Q: What does HSE06-D3(BJ)//r2SCAN+rVV10 give for the reaction Y(hfac)* + 2 F* → Y vacancy + YF2(hfac)(g) at a top Y atom (originally bonded to 3 O and 3 F) on fluorinated (111) surface of cubic bixbyite Y₂O₃, 3.1 F atoms/nm² (simulation cell with a 1.94 nm² cross-section parallel to the surface) (remark: not checked against measurements; a state may be metastable)?
A: The ΔE_des of the etch product is 7.60 eV.

Q: What does r2SCAN+rVV10 give for polar orthorhombic (Pca21) Hf₀.₅Zr₀.₅O₂ with Gd on 18.8% of the cation sites and compensating vacancies on 4.69% of the O sites (cell and ions relaxed to zero stress, single Hf₁₃Zr₁₃Gd₆O₆₁ SQS cell) (remark: not checked against measurements; the polar phase is strongly distorted; a more distorted form of the stress-free polar phase is lower; 4f levels left out)?
A: The theoretical Eg (counting any defect levels) is 4.2 eV.

Q: What does RPBE give for Mo_3 on TiN(111) with the next N plane completely substituted by O (unreacted on the surface) (remark: the same calculation in r2SCAN+rVV10 missed its lab check; an idealized termination)?
A: The energy of the heaped or upright form less the flat-lying form is 0.07 eV.

Task: estimate the PBEsol on HSE06 geometries result for F on N's site next to a vacancy of Ga in wurtzite GaN in P63mc (charge 0, spin 1/2, about C1 symmetry, nucleus: Ga with 4 N at 1.94 to 1.95 Å, 4.74 Å from the atom with the most spin) (remark: rough, as it's sensitive to the k-mesh; the isotropic part lacks core polarization).
Answer: isotropic hyperfine parameter a(⁶⁹Ga) 7.37 MHz and ⁶⁹Ga anisotropic hyperfine parameter b (A∥ = a + 2b) 1.66 MHz

Task: estimate the ωB97M-V/C-PCM//B3LYP-D4 result for the aqueous reaction HF + H11N7Si4 (SMILES N[Si]12N[SiH]3N[SiH](N[SiH](N3)N1)N2) → H12FN7Si4 (SMILES N[SiH]1N[SiH]2N[SiH](N1)N[Si](N)(F)N2) (undissociated molecules at 1 mol/L in pure water, no explicit solvent) (remark: checked against only a few measurements).
Answer: Gibbs free energy of reaction at 25 °C -132.9 kJ/mol

Q: What does HSE06 on r2SCAN geometries give for a Zn atom (bonded to 4 O at 1.88 to 2.15 Å) in reduced-density amorphous InGaZnO₄ (ρ = 5.53 g cm⁻³) (quenched, defect-free, sample ID 4) (remark: such values missed their lab check; a learned potential made the glass)?
A: The ⁶⁷Zn quadrupolar coupling constant C_Q is 34.2 MHz.

Q: What does harmonic transition-state theory on RPBE//rev-vdW-DF2 give for the reaction SiF2CH3* → CH3* + SiF2* on Ru/Si-terminated CsCl-type RuSi(110)?
A: The log10(kf/s⁻¹) at 200 °C is 0.0, the log10(kf/s⁻¹) at 300 °C is 2.2, the log10(kf/s⁻¹) at 400 °C is 3.7 and the log10 of the backward rate constant in site⁻¹ s⁻¹ at 300 °C and unit coverages is 7.5.

Task: estimate the RPBE + transition-state theory with r2SCAN vibrations result for the Hf vacancy on Hf/Si-terminated CuAl2-type Hf2Si(101) (ideal cut, lowest-energy termination) (remark: the same calculation in r2SCAN missed its lab check on pure metals' adatoms; this ideal face wouldn't be stable in equilibrium; the path runs obliquely to this direction).
Answer: log10 of the defect diffusivity along [-1-11] in cm²/s at 300 °C -21.9, decimal logarithm of the thickness-weighted surface mass diffusivity δD in cm³/s at 100 °C, [-1-11] direction, in the stoichiometric crystal -48.5, decimal logarithm of the thickness-weighted surface mass diffusivity δD in cm³/s at 300 °C, [-1-11] direction, in the stoichiometric crystal -34.7 and decimal logarithm of the thickness-weighted surface mass diffusivity δD in cm³/s at 400 °C, [-1-11] direction, in the stoichiometric crystal -30.9